Calculated properties

Within r2SCAN, Ti4NbN5 (C2/m) is found to have a mean density of states in a window of roughly ±0.2 eV centred on EF of 0.413 states/eV per atom. Within PBE, LaYCu2O4 (C2/m) is found to have an atomic volume of 17.0 Å³ per atom. Co1 O3 Sc1 (P4mm, #99) (under an applied pressure of 3 GPa) was studied in PBE, where its mean density of states in a window of roughly ±0.2 eV centred on EF equals 0.405 states/eV per atom and its largest local magnetic moment (spin contribution) equals 1.616 μ_B. C4 Ta3 Ti1 (Cmmm, #65) was studied in BLYP, where its atomic volume equals 11.3 Å³ per atom. Within revPBE+U, CaCr2O4 (Fd-3m) (spins ferromagnetic) is found to have a magnetic moment of 0.86 μB per atom. A sheet of ZrNCl (-0.75% uniaxial strain in its plane, at right angles to a shortest lattice vector) was studied in r2SCAN (remark: without LO-TO splitting), where its ω_max(Γ) equals 665 1/cm. Within PBE, Ag1 Li2 Tl1 (Fm3̄m, #225) (in the Li₂AgSn lattice) is found to have an elastic tensor component C44 of 32.96 GPa, a Poisson's ratio (Voigt–Reuss–Hill average) of 0.299, an isotropic aggregate VP of 2.920 km s⁻¹, an isotropic aggregate VS of 1.564 km s⁻¹ and a θD^el of 200.7 K. Within PW91, SnSiO4 (Cmmm) (+0.75% biaxial strain in the (010) plane) is found to have a calculated band-gap energy of 1.14 eV. Within PBE0, Al4 In1 N6 Sc1 (Cm, #8) is found to have a calculated band-gap energy of 4.89 eV. Within r2SCAN, Ca1 Ga5 (F4̄3m, #216) is found to have a DOS at the Fermi level of 0.569 states/eV per atom. Ge1 Sn1 (I4̄m2, #119) (uniaxial ε_[110] = +3.6%, ε⊥ = 0) was studied in PBE, where its mean density of states in a window of roughly ±0.2 eV centred on EF equals 0.488 states/eV per atom, its average Fermi velocity equals 11.82 10⁵ m/s and its uniaxial tensile stress (negative in compression) equals 3.598 GPa. Within PBEsol, SD-Li₂PNO₂ (biaxial ε∥ = +2%, (010) plane) is found to have an atomic volume of 9.8 Å³ per atom.